r²SCAN+D3(BJ) run on Pd2SnS6 [C2/m, No. 12], constrained to the Pd2GeS6 lattice finished: calculated bandgap = 0.76 eV
MS2 run on AlB2-type TaB2 [P6/mmm], +3.6% uniaxial strain along [11-20], other dimensions held finished: calculated bandgap = 0.00 eV [experiment: unstrained TaB2 (P6/mmm): band gap 0 eV (metallic, no gap)]
DFT (PBEsol) run on Co2NiGe [P4/mmm, No. 123] (remark: doubtful: it relaxed to a cell whose proportions differ from the given one's by over 8%) finished: calculated bandgap = 0.00 eV
mBEEF run on Nb5Mn4Ru [P4/mmm, No. 123] finished: calculated bandgap = 0.00 eV
DFT (PBEsol) run on SrCuF4 [I4_1/a, No. 88] finished: calculated bandgap = 0.98 eV
HSEsol run on BaRuPF [P4/nmm] finished: calculated bandgap = 0.00 eV
DFT (PBEsol) run on MgSc4Ag2Zn [R-3m, No. 166] finished: calculated bandgap = 0.00 eV
HSE06+D3 run on C16H11BrO [P21/c], at 1 GPa finished: calculated bandgap = 2.62 eV
HSE06 hybrid DFT run on CdSnZn2O4 [P2/m, No. 10] finished: calculated bandgap = 0.71 eV
SOGGA run on Hf4Ti2SiGe3 [Amm2, No. 38], +1.2% [100] uniaxial strain finished: calculated bandgap = 0.00 eV
DD-RSH-CAM run on Lu2SSe2 [C2/m, No. 12], ordered variant in C2/m finished: calculated bandgap = 2.58 eV
DD-r²SCANH run on Bi2Si2O7 [C2/m, No. 12], +0.5% equibiaxial strain in (001) finished: calculated bandgap = 4.26 eV
HSE06+D3(BJ) run on C10H6Br2AgI4N2 [P-1] (remark: doubtful: a missing or small moment may come from starting with too little spin, or none) finished: calculated bandgap = 0.00 eV
HSE06 hybrid DFT run on PtPdGe2 [Pmn2_1, No. 31] finished: calculated bandgap = 0.00 eV
HSE06 hybrid DFT run on beta-MoSi2 [P6_422, No. 181] finished: calculated bandgap = 0.56 eV
PBEsol+SOC run on half-Heusler HoNiBi finished: calculated bandgap = 0.00 eV